DFT results

According to PET-OMat-S (machine-learned potential), a neutral indium vacancy (V$_\text{In}$) in In$_{2}$SbBi in I-42d (32-site supercell, all Δμ = 0 relative to the elemental phases) has a formation energy of 1.7 eV.
According to r2SCAN, a neutral titanium vacancy (V$_\text{Ti}$) in Ti$_{2}$NbTa$_{2}$C$_{5}$ in R-3m (40-site supercell, all Δμ = 0 relative to the elemental phases) has a formation energy of 7.4 eV.
At the optPBE-vdW level, a neutral Bi interstitial in HfPd9Bi2 in P4/mmm (24-atom cell, from the pure elements) (remark: doubtful: it includes the strain energy of another functional's geometry) shows a formation energy of 4.3 eV.
At the PET-OMat-S (machine-learned potential) level, a neutral platinum vacancy (V$_\text{Pt}$) in RhPtPdSn in Pmmm (32-site supercell, all Δμ = 0 relative to the elemental phases) shows a formation energy of 1.1 eV.
According to PET-OMat-S (machine-learned potential), a neutral molybdenum vacancy (V$_\text{Mo}$) (site 5 of 5) in WMo$_{11}$ in Immm (24-atom simulation cell, W-rich chemical potentials) has a formation energy of 3.0 eV.
According to MACE-MPA-0 (machine-learned potential), a neutral lanthanum vacancy (V$_\text{La}$) (next to 1 As, 3 S and 2 Sn) in La$_{4}$SnAsS$_{2}$ in P2/m (32-site supercell, all Δμ = 0 relative to the elemental phases) has a formation energy of 3.3 eV.
According to r2SCAN+SOC, a neutral gallium vacancy (V$_\text{Ga}$) (site 2 of 7) in Ga$_{7}$P$_{4}$AsSb$_{2}$ in Cm (28-site supercell, all Δμ = 0 relative to the elemental phases) (remark: doubtful: it includes the strain energy of another functional's geometry) has a formation energy of 3.9 eV.
At the MACE-MPA-0 (machine-learned potential) level, a neutral cobalt antisite on the gold site (Co$_\text{Au}$) in V$_{2}$Co$_{2}$Au in P4/mbm (30-site supercell, all Δμ = 0 relative to the elemental phases) shows a formation energy of 0.3 eV.
According to PET-OMat-S (machine-learned potential), a neutral Zr-on-Hf antisite in Hf2ZrPd9 in P4/mmm (24-atom cell, from the pure elements) has a formation energy of 0.2 eV.
At the HSE06 level, a neutral titanium antisite on the phosphorus site (Ti$_\text{P}$) in ScTiP in P4/nmm (48-site supercell, all Δμ = 0 relative to the elemental phases) (remark: doubtful: it includes the strain energy of another functional's geometry) shows a formation energy of 6.1 eV.
At the r2SCAN+D3(BJ)-ATM level, a neutral nitrogen vacancy (V$_\text{N}$) in GaAlNSb in Cc (40-site supercell, all Δμ = 0 relative to the elemental phases) shows a formation energy of 2.3 eV.
At the PET-OMat-S (machine-learned potential) level, a neutral Al monovacancy (site 4 of 4) in InGaAl4Sb6 in P1, triclinic (24-atom cell, chemical potentials of the pure elements) shows a formation energy of 2.2 eV.